aqueous [Sn(HO2)(OH)4(H2O)]⁻ ion, octahedral, singlet, ligand bound by 1 O, protonated at O; ligand, in any protonation state: peroxide / B3LYP-D4/C-PCM with 12 explicit outer waters / mean bond length from Sn to the ligand's O 2.149 Å / mean bond length from Sn to hydroxide 2.065 Å / mean bond length from Sn to water 2.200 Å / number of hydrogen bonds donated to the outer waters 6 / number of hydrogen bonds accepted from the outer waters 10
aqueous [Sn(HO2)2(OH)2(H2O)2], octahedral, singlet, ligand bound by 2 O, protonated at O ×2; ligand, in any protonation state: peroxide / B3LYP-D4/C-PCM with 12 explicit outer waters / mean bond length from Sn to the ligand's O 2.098 Å / mean bond length from Sn to hydroxide 2.018 Å / mean bond length from Sn to water 2.215 Å / number of hydrogen bonds donated to the outer waters 5 / number of hydrogen bonds accepted from the outer waters 7